First-principles data

With DFT-PBEsol, we obtain for Sn transport along the (112̄2)/[11̄00] symmetric tilt grain boundary in hexagonal close-packed Ru (remark: the same calculation in r2SCAN missed its lab check) an energy of the substitutional Sn above the most stable state of Sn there of 0.00 eV and an energy of the pair of substitutional Sn and a vacancy on Ru sites above the most stable state of Sn there of 1.93 eV.
With RPBE, we obtain for Sn diffusion along the coincidence interface of Mo(110) with Ti-terminated TiN(111) (matched at 14:13 surface cells, rotated by 0.8°, TiN strained by 0.2% and -2.7%) (remark: the same calculation in r2SCAN missed its lab check; an idealized interface) an energy of the substitutional Sn above the most stable state of Sn there of 0.00 eV and an energy of the pair of substitutional Sn and a vacancy on Mo sites above the most stable state of Sn there of 1.89 eV.